Calculated properties

With r²SCAN, we obtain for Pd2CrTe4 (C2/m) (spins up-up-down-down) (remark: doubtful) an energy relative to the ferromagnetically initialized state of -7.173 meV per Cr atom.
With OFR2, we obtain for CrTi2NbN4 (Cm) (spins up-up-down) (remark: doubtful: it includes the strain energy of another functional's geometry) an energy relative to the ferromagnetically initialized state of 40.83 meV per Cr atom.
Calculations on RbCrSe2 (R-3m) (spin spiral with a rotation angle of 90°) with HSE06 (remark: doubtful: the k-mesh, or the interpolation on it, may be too coarse) yield an energy relative to the ferromagnetically initialized state of 65.19 meV per Cr atom.
Calculations on CrWN2 (R3m) (↑↑↓) with r²SCAN-L (remark: doubtful: it includes the strain energy of another functional's geometry) yield an energy relative to the ferromagnetically initialized state of -182.8 meV per Cr atom.
With AM05, we obtain for RuCrSb2 (Pmc21) (moments aligned ↑↑↓↓) (remark: doubtful) an energy relative to the ferromagnetically initialized state of 75.26 meV per Cr atom.
With LDA, we obtain for CrNiSi (Pnma) (moments aligned ↑↑↓↓) (remark: doubtful: it includes the strain energy of another functional's geometry) an energy relative to the ferromagnetically initialized state of 20.91 meV per Cr atom.
Calculations on Cr2Al (P-3m1) (↑↑↓) with LDA (remark: doubtful: it includes the strain energy of another functional's geometry) yield an energy relative to the ferromagnetically initialized state of -0.025 meV per Cr atom.
Calculations on α-Sr2CrO4 (spin spiral with a rotation angle of 120°) with BLYP (remark: doubtful: it includes the strain energy of another functional's geometry) yield an energy relative to the ferromagnetically initialized state of 44.71 meV per Cr atom.